formula  case  functional  remark  Rh 3d5/2 BE (vs. E$_{F}$, one-point calibration to experiment) [eV]  ΔE$_{B}$(Rh 3d5/2) relative to the substrate line [eV]
adsorbate-free Rh (111) facet  surface Rh atom (bonded to 9 Rh, and to O of the adsorbate; 0.1 Å above the adsorbate-free surface's top heavy atom; one of 6 alike) beside reacted O3 (split into O (on Rh) and O2 (on Rh)), 1.01 nm⁻² coverage  PBEsol ΔSCF on r²SCAN+rVV10 geometries  other products may be lower  307.05  -0.17